DFT results

Within r2SCAN, Ga₂MgSiN₄(1 0 2) surface (I4̄2m) is found to have a specific surface energy of 2.19 J/m2.
Al₁₁InMg₁₇ (Cm) was studied in r2SCAN, where its E_form equals -0.02 eV atom⁻¹.
Bi₂NiHo₅ (Pnma) was studied in r2SCAN+rVV10 (remark: 4f levels left out), where its calculated energy band gap equals 0.00 eV.
Within r2SCAN, Sr2TaNb4O9 (P4/mmm) is found to have a compression modulus of 199 GPa.
C in an interstitial position (Cᵢ) in In₂BiTe₃ (Immm) was studied in r2SCAN+rVV10, where its binding energy of a single interstitial C atom equals -3.19 eV, its relaxation volume of one C interstitial equals 7.1 Å3 and its change in total magnetization of the cell upon insertion of one C atom equals 0.00 μB.
Within r2SCAN, Zr6O (P2221) is found to have a theoretical density of 6.53 g/cc, an energy relative to the most stable decomposition products of 20 meV/atom, a cohesive energy of the solid of 6.14 eV atom⁻¹ and a N(EF) of 0.64 per eV per atom.
In3AsSe6 (P-1) was studied in DD-RSH-CAM with spin-orbit coupling, where its calculated energy band gap equals 1.58 eV.
MgAs₂ (I4₁22) was studied in HSE06, where its calculated lowest direct bandgap equals 1.49 eV and its calculated band-gap energy (incl. SOC) equals 1.47 eV.
A neutral Zr vacancy (VZr) in ZrPbO₄ (P2/c) (Zr-rich) was studied in r2SCAN, where its formation enthalpy equals 15.37 eV.
Within r2SCAN, Bi₅NaO₈ (P1̄) is found to have a Fröhlich polaron coupling constant αe of conduction-band electrons of 2.96, an electron Fröhlich polaron binding energy E_pol of 136.0 meV, a large-polaron mass m_pol (electrons) of 1.874 m0, an electronic dielectric constant used for the polaron calculation of 4.87, a static dielectric constant used in the polaron calculation of 22.4 and an average LO phonon energy of 44 meV.
A15 PdTi₃ was studied in r2SCAN (remark: the magnetic order is undecided), where its net magnetization equals 0.13 μB per atom.
Within r2SCAN, Hg₂SeS(1 1 2) surface (P4̄m2) (slab: large) is found to have an Ead of Cl using r²SCAN of 0.95 eV.